formula, space group, case, theory, calculated minimum direct band gap [eV]
LaGaSe2, "P21, no. 4", under an applied pressure of 2 GPa, AM05, 0.614
MgLaCuP2, "P3m1, no. 156", biaxially strained by -1.6% in the (11-20) plane, OFR2, 1.241